Task: estimate the BEEF-vdW result for UNi2As2(100) surface [P4/nmm, No. 129] (4.1 Å film).
Answer: net magnetization 0.41 Bohr magnetons per atom

Q: What does r2SCAN-L give for Ni2MnGa [I4/mmm]?
A: The net magnetization is 1.04 Bohr magnetons per atom.
Experimentally, Ni2MnGa (phase not stated) has a saturation moment per atom of 1.04 μB (ground-state moment).